1. Y2Ni7 (space group R-3m): r²SCAN average volume per atom 13.8 Å^3/atom
2. CaHfBi intermetallic (space group P4/nmm, No. 129): r²SCAN+rVV10 Hf 5d PDOS per atom integrated over occupied states 3.2, mean energy of the filled hafnium 5d states measured from the Fermi level -1.37 eV, Bi 6s PDOS per atom integrated over occupied states 1.7, mean energy of the filled bismuth 6s states measured from the Fermi level -11.41 eV, Bi 6p PDOS per atom integrated over occupied states 4.3, mean energy of the filled bismuth 6p states measured from the Fermi level -2.98 eV
3. YSc2Pt3 intermetallic (space group P4/mmm, No. 123): r²SCAN average volume per atom 18.8 Å^3/atom
4. TiPd2Pt intermetallic (space group P4/mmm, No. 123): r²SCAN plasma energy 2.67 eV, square root of the mean-square Fermi velocity 4.38 ×10⁵ m/s, ρλ 36.4 ×10⁻¹⁶ Ω m², minimum plasma energy ħω_p 2.56 eV, largest intraband plasma frequency 2.73 eV, resistivity × MFP along the best axis 33.8 ×10⁻¹⁶ Ω m²